First-principles data

Task: estimate the PET-MAD-S 1.6 (machine-learned potential) result for CaAgCuSi₂ (I4̄m2).
Answer: heat of formation -0.32 eV per atom